The reaction Si4H10(g) → Si2H5* + Si2H5* (dissociative adsorption) at two bonded surface atoms (bare Si and bare Si) on Si(110) with H termination away from the reaction site (1.25 nm² surface cell) was studied in transition-state theory on HSE06-D3(BJ)//r2SCAN+rVV10 (remark: r2SCAN+rVV10 missed its lab check on barriers; a lower path may exist; crowded by its periodic images), where its log10 of the rate constant of crossing the barrier in s⁻¹ (from the adsorbed state, 400 °C) equals 8.8, its log10 of the rate constant of crossing the barrier in s⁻¹ (from the adsorbed state, 600 °C) equals 9.7, its log10 of the rate constant of crossing the barrier in s⁻¹ (from the adsorbed state, 800 °C) equals 10.3 and its log10 of the rate constant of crossing the barrier in s⁻¹ (from the adsorbed state, 1000 °C) equals 10.7.
α-TiAu (after r2SCAN structural relaxation) was studied in r2SCAN, where its ballistic conductance per area (across the (001) plane) equals 0.339 ×10¹⁵ S/m², its ballistic conductance per area (across the (100) plane) equals 0.634 ×10¹⁵ S/m², its ballistic conductance per area (across the (110) plane) equals 0.584 ×10¹⁵ S/m², its ballistic conductance per area (across the (101) plane) equals 0.578 ×10¹⁵ S/m² and its ballistic conductance per area (across the (111) plane) equals 0.561 ×10¹⁵ S/m².
Within scalar-relativistic ωB97M-V, the Sr + Sr system (two neutral atoms in free space) (lowest-energy state found, with respect to the isolated atoms) (remark: not checked against measurements) is found to have an interaction energy (0.3 Å apart) of 9124.9 eV, an interaction energy (0.35 Å apart) of 6098.9 eV, an interaction energy (0.4 Å apart) of 4253.8 eV, an interaction energy (0.45 Å apart) of 3104.5 eV, an interaction energy (0.5 Å apart) of 2267.6 eV and an interaction energy (0.6 Å apart) of 1224.7 eV.
Within r2SCAN+rVV10, one Ru atom on free-standing graphene with a single C vacancy, at 4% biaxial tension (where it lands, in a periodic sheet of 71 atoms) is found to have a work function (on the atom's side) of 4.24 eV.
the reaction SiOC(CF3)(CHC(CF3)(O))* → hfac* + Si* on Rh(111) (hfac: hexafluoroacetylacetonate) was studied in RPBE//rev-vdW-DF2 (remark: not checked against measurements), where its reaction energy (each species adsorbed separately) equals 0.35 eV.
the gas-phase reaction Ir(Me-amd)(C2H4)2 + NH3 → Ir(NH2)(C2H4)2 + HMe-amd (Me-amd: N,N'-dimethylacetamidinato) was studied in transition-state theory on r2SCAN-D4//PBE0-D3(BJ) (remark: not checked against measurements; the saddle lies below the separated products; the reactants first form a complex; the barrier from the reactants' complex may be much higher), where its log10 of the rate per molecule in s⁻¹ under 100 Pa of the co-reactant (200 °C) equals -6.0, its log10 of the rate per molecule in s⁻¹ under 100 Pa of the co-reactant (300 °C) equals -3.4 and its log10 of the rate per molecule in s⁻¹ under 100 Pa of the co-reactant (400 °C) equals -1.5.
a free-standing (110) slab of tetragonal (P42/nmc) HfO2 with 2 cation layers (hkl in the 3.6 × 3.6 × 5.2 Å cell setting, O → 2 F substitution at a coverage of 2 per 26 Å² on each surface) was studied in r2SCAN+rVV10 (remark: not checked against measurements; the film left that phase as it relaxed, and what it became depends on the search), where its effective coordination number in cation layer 1 (counted from the surface, mean of both faces) equals 6.9.
Within harmonic transition-state theory on optB88-vdW//rev-vdW-DF2, the dissociation of adsorbed MoO2Br2 into adsorbed MoO2Br and Br on O-covered, Si-terminated tetragonal MoSi2(112) (12.1 O nm⁻²) (surface cell area 1.24 nm²) (remark: the same calculation in rev-vdW-DF2 missed its lab check on clean surfaces' barriers; the layer has a lower arrangement that the search missed; the surface itself rearranges; the layer rearranges into a higher form than its reference, and a lower one may exist; may include a further rebuilding of the surface) is found to have a log10 of the reaction probability per collision from the gas (300 °C, if the layer doesn't block it) of -10.3.
an O vacancy near the amorphous-Al2O3/bixbyite-In2O3(001) interface (z = 1.9 Å into a-Al2O3 (z = 0 at interface 1), bonding neighbors: 3 Al) was studied in HISS (remark: one site in one model; shallow levels aren't counted; includes a wider rearrangement of the stack; a lower structure may be missing), where its stable charge across the gap of bixbyite In2O3 equals 2 e.
the Pt_2 cluster on H-terminated 4H-SiC(0001) (one H per top-layer Si atom) (lowest-energy structure found, surface reactions included) was studied in rev-vdW-DF2 (remark: the same calculation in r2SCAN+rVV10 missed its lab check; it reacts with the surface, and a lower structure may well be missing; the program warned about an electronic state), where its binding energy per atom against free atoms (positive if bound) equals 4.59 eV.
Within r2SCAN ΔSCF on r2SCAN+rVV10 geometries, an F atom (bonded to Mo; 2.1 Å above the adsorbate-free surface's top heavy atom) of intact adsorbed MoF6 on bare cubic TaN(100), distorted (coverage 0.65 per nm²) (remark: not checked against measurements; the thin slab distorts; the surface is metastable, as it has a lower form; the slab is probably too thin, so it may be 0.4 eV off; at best metastable, as a reacted form is lower) is found to have a core-level F 1s binding-energy shift (relative to F bonded to Mo in gaseous MoF6, after adding the adsorbate-free surface's work function) of -6.47 eV, an initial-state part of the F 1s shift (relative to F bonded to Mo in gaseous MoF6, after adding the adsorbate-free surface's work function) of -4.04 eV and a final-state (screening) part of the F 1s shift (relative to F bonded to Mo in gaseous MoF6, after adding the adsorbate-free surface's work function) of -2.43 eV.
interstitial C at the hcp Ru (12 -10 -2 3)/(-4 -6 10 13) asymmetric 53° boundary (123 sites prescreened with a machine-learned potential, this one at rank 104 from the most stable, 0.77 solute atoms per square nanometre) was studied in PBEsol + Landauer transport (remark: the same calculation in r2SCAN missed its lab check on pure metals' clean boundaries), where its specific resistance added to the clean boundary's equals -0.017 fΩ m², its specific resistance equals 0.770 fΩ m², its mean electron reflection probability (incident from the (12 -10 -2 3) grain) equals 51.2 %, its mean electron reflection probability (incident from the (-4 -6 10 13) grain) equals 58.5 % and its Landauer conductance per area equals 0.7124 ×10¹⁵ S/m².
Within B3LYP-D4/C-PCM, the transition state in the aqueous cleavage of the Si-H bond of SiH(GeH3)2-H (a cluster model of SiGe) by water (3 further explicit waters, in pure water, direct path with no adduct; at this point: Si-O forms, Si-H breaks and 4 H transfers) is found to have a Si-H distance (bond to the leaving group) of 1.656 Å, a magnitude of the imaginary frequency of 345 cm-1, a Si-O distance (forming bond) of 1.817 Å and an angle between the forming bond and the bond to the leaving group of 173 degrees.
The etch step (*CH2)2(*O)SiF + CH3F(g) → (*CH2)(*O)SiF2 + *CH2(CH3) (CH3F breaking the Si-C back bond; CH2 in place of two of the site's O neighbours) on α-cristobalite SiO2(101) with 4.9 Q3 silanols per nm² (1.63 nm² surface cell) was studied in r2SCAN+rVV10, where its length of the new Si-F bond in the product equals 1.60 Å and its length of the new C-C bond in the product equals 1.54 Å.
the CHC adsorbate on Co(0001) was studied in rev-vdW-DF2 (remark: this method missed its lab check), where its formation energy (against CH4(g) and H2(g)) equals 2.36 eV.
Within scalar-relativistic r2SCAN, an isolated pair of neutral Ag and Te atoms (lowest electronic state found) is found to have an energy of the next electron configuration found above the lowest (1.2 Å apart) of 0.87 eV, an energy of the next electron configuration found above the lowest (1.3 Å apart) of 0.05 eV, an energy of the next electron configuration found above the lowest (1.4 Å apart) of 0.50 eV and an energy of the next electron configuration found above the lowest (1.5 Å apart) of 0.84 eV.
interstitial oxygen in the asymmetric (2 -3 5)/(-1 0 -1) boundary with 104° misorientation in MnP-structured NiSi (156 sites prescreened with a machine-learned potential, this one at rank 141 from the most stable, 0.79 solute atoms per square nanometre) was studied in PBEsol (remark: not checked against measurements; may depend on the cell's size), where its segregation energy from its most stable site in bulk NiSi (negative if bound) equals -0.20 eV.
wurtzite-type GaN with zinc substituted on 8.33% and titanium on 8.33% of the cation sites ((0001) monodomain film, in-plane biaxial strain 0%, a single quasi-random Ga40Zn4Ti4N48 configuration) was studied in r2SCAN (remark: the same calculation in r2SCAN+rVV10 missed its lab check), where its piezoelectric constant d33,f of a clamped film (along its normal) equals 2.34 pm/V.
an isolated neutral Cs–Pb atom pair (lowest-energy state found, with respect to the isolated atoms) was studied in scalar-relativistic LDA (remark: not checked against measurements), where its interaction energy (0.4 Å apart) equals 9407.2 eV, its interaction energy (0.45 Å apart) equals 6619.7 eV, its interaction energy (0.5 Å apart) equals 4817.6 eV, its interaction energy (0.6 Å apart) equals 2688.7 eV, its interaction energy (0.7 Å apart) equals 1567.7 eV and its interaction energy (0.8 Å apart) equals 964.0 eV.
Within rev-vdW-DF2, Mo(N(CH3)2)* → Mo* + N(CH3)2* on the Si-terminated Mo5Si3(110) surface is found to have a Mo-N distance in the transition state (breaking bond) of 3.36 Å, a magnitude of the transition state's imaginary frequency (rigid slab) of 75 cm-1, a net Bader charge on the adsorbate in the transition state of -0.67 e and a zero-point correction to the forward barrier of -0.01 eV.
Within ωB97M-V//ωB97X-D3(BJ), the gas-phase ion-pair dissociation e⁻ + ZrH3 → ZrH2⁺ + H⁻ + e⁻ (remark: not checked against measurements) is found to have a thermochemical threshold energy at 0 K of 9.23 eV.
Within r2SCAN on r2SCAN+rVV10 geometries, a vacuum-separated ZrO2 (100) slab containing 6 cation planes and constructed from the non-centrosymmetric orthorhombic structure (space group Pca2_1) (polar axis [001], bare (1×2) slab, 2 Al on Zr sites and 1 oxygen vacancy per 51 Å², dopants in the topmost cation layer) (remark: the same calculation in r2SCAN+rVV10 missed its lab check; includes the doped film's leaving its phase with the dopants in the middle) is found to have a segregation energy from the film's middle (negative if favorable) of -0.558 eV per Al.
Co1 Si1 in P213 was studied in r2SCAN + defect scattering theory (remark: not checked against measurements; only the initial slope, as a whole at.% may add far less; the functionals differ widely; may not be converged with the cell's size), where its residual resistivity per at.% of excess Co (dilute limit, with Co on Si's site as the compensating defect) equals 665 μΩ cm.
The reaction Si-N + H2S → Si-SH + H-N of one molecule with one Si-N bond in amorphous Si3N4 (at one 1.65 Å bond picked as typical, with the attacked Si bonded to 4 N, and the leaving N to 2 Si at an angle of 129° to the bond) was studied in PBE0-D3(BJ) on r2SCAN+rVV10 geometries (remark: a learned potential made the glass; the highest of 2 saddles; the attacked bond doesn't fully break; the search may have missed a lower form), where its calculated gap of the cell at Γ (at the transition state) equals 4.66 eV.
Within r2SCAN+rVV10, a C atom (bonded to 3 H and C; one of 4 alike) of intact adsorbed SiH3(NiPr2) on bare Cu(111) slab (adsorbate coverage of 1.14 per nm²) (remark: at best metastable, as a reacted form is lower) is found to have a shortest bond length C-H of 1.09 Å, a longest bond length C-H of 1.10 Å, a bond length C-C of 1.52 Å and a height above the adsorbate-free surface's top heavy atom of 3.3 Å.
Within HSE06 ΔSCF on r2SCAN geometries, the Mg_{Ti}–V_{O} complex in anatase TiO2 (charge 0, atom: Ti with 5 O at 1.77 to 2.01 Å, 2.2 Å from the defect) (remark: such values missed their lab check, which had only other elements) is found to have a core-level Ti 2p binding-energy shift (relative to the perfect crystal) of -0.47 eV.
gaseous CoF(CO)2 (name: dicarbonylfluorocobalt) was studied in binary-encounter-Bethe (BEB) theory on Hartree-Fock orbitals with an ωB97M-V threshold (remark: not checked against measurements; Hartree-Fock's electronic state may differ from DFT's), where its total electron-impact ionization cross section at 10 eV equals 0.0547 Å², its total electron-impact ionization cross section at 12 eV equals 0.172 Å², its total electron-impact ionization cross section at 15 eV equals 0.388 Å², its total electron-impact ionization cross section at 20 eV equals 1.34 Å², its total electron-impact ionization cross section at 30 eV equals 3.84 Å² and its total electron-impact ionization cross section at 50 eV equals 6.61 Å².
vacancy-compensated Ga-doped Hf0.5Zr0.5O2 in the antipolar Pbca structure, 6.25% Ga on cation sites, 1.56% V_O on O sites (polar-phase (001) in-plane lattice, ε∥ = +1%, this phase in its lowest-energy epitaxial orientation, single quasirandom Hf15Zr15Ga2O63 supercell) was studied in r2SCAN+rVV10, where its volume per cation site equals 33.38 Å³ and its mean in-plane stress (positive if tensile) equals 3.5 GPa.
Within r2SCAN with HSE06 band edges, a N_{O} center in tetragonal PbTiO3 in P4mm (substitutional on Wyckoff letter c (multiplicity 2), titanium coordination number 2, mean neighbour distance 1.97 Å) (remark: a further charge may be stable; this method missed its lab check) is found to have a highest stable charge of 3 e and a lowest stable charge of -1 e.
Within RPBE//rev-vdW-DF2, AlH2(dmap) adsorbed on Al/Ni-terminated NiAl(110) (dmap: 1-dimethylamino-2-propoxide) (remark: the same calculation in rev-vdW-DF2 missed its lab check) is found to have an adsorption energy (negative if bound) of -0.90 eV and a formation energy (against Al(s), CH4(g), H2O(g), NH3(g) and H2(g)) of 4.19 eV.
the solid-to-gas transition of AlCl3 (layered crystal, C2/m, 2 formula units in the primitive cell) was studied in rev-vdW-DF2 (remark: this method missed its lab check on differences between like compounds), where its change in zero-point energy on sublimation equals -3.8 kJ/mol.
Within ωB97X-D3(BJ), the product complex of the gas-phase protolysis Cu(iPr-amd) + HI → CuI + HiPr-amd (singlet; HiPr-amd: N,N'-diisopropylacetamidine, iPr-amd: N,N'-diisopropylacetamidinate) is found to have a Cu-N distance (bond that the reaction breaks) of 1.94 Å, a Cu-N Mayer bond order (bond that the reaction breaks) of 0.56, a H-I distance (bond that the reaction breaks) of 6.20 Å, a H-I Mayer bond order (bond that the reaction breaks) of 0.00, a Cu-I distance (bond that the reaction forms) of 2.39 Å and a Cu-I Mayer bond order (bond that the reaction forms) of 0.99.